First-principles data

[r2SCAN+U+rVV10] rhombohedral K₃Na₃VCl₈ (space group R3̄m): saturation magnetization = 0.088 T
[r²SCAN] cubic ScRhPdSn (space group F4̄3m): n(Sn 5s) per atom summed over filled states = 1.3, tin 5s band centre (filled states only, Fermi level at zero) = -8.50 eV, n(Sn 5p) per atom summed over filled states = 2.9, tin 5p band centre (filled states only, Fermi level at zero) = -3.75 eV
[r2SCAN+rVV10] monoclinic FrLi₃Po₂ (space group C2/m): average atomic basin volume of francium from Bader analysis = 47.2 Å^3, average atomic basin volume of lithium from Bader analysis = 4.3 Å^3, average atomic basin volume of polonium from Bader analysis = 67.0 Å^3
[r2SCAN+rVV10] tetragonal Cu₆TiNbTe₈ (space group P4̄m2): density of states at the Fermi level = 0.63 per eV per atom